Simulation summary

With DFT-HSE06, we obtain for InLi$_8$O$_6$ in R$\bar{3}$ a max abs(m) in O atomic spheres of 0.15 Bohr magnetons.
Calculations on F$_5$Mn$_3$O in P$\bar{1}$ with DFT-HSE06 yield a max abs(m) in Mn atomic spheres of 4.23 Bohr magnetons.